Calculated properties

Si(100)-(2×1), with one H on each dimer atom, band of the skeletal bend at CH bonded to two C (mixed with the C-C stretch of CH bonded to two C; 2 modes per cell) at the reacting site after the step Si-H* + SiPh(OMe)3 → Si-SiPh(OMe)2* + MeOH, 1.2 nm² cell by r2SCAN+rVV10 (remark: the product may have lower forms) => harmonic wavenumber of the lowest mode in the band 1018 1/cm, harmonic vibrational frequency of the band's highest mode 1051 1/cm